DFT results

Al$_{2}$O$_{3}$ on a 4H-SiC(0001) substrate, C atom (bonded to 3 Si at 1.87 to 1.90 Å and 1 Al at 1.99 Å; 3.0 Å from the defect's centre; 0.8 Å into the 4H-SiC from the interface at the C face (000-1) of 4H-SiC) at a C dangling bond (backed by three Si) (charge 0; spin moment 1 μB; 1.1 Å into the 4H-SiC from the interface at the C face (000-1) of 4H-SiC) in a stack by HSE06 ΔSCF (remark: atoms' shifts narrowly missed their lab check; one small model of the interface; the mean of any spin-split line) => core-level C 1s binding-energy shift (relative to the same atom without the defect) -0.01 eV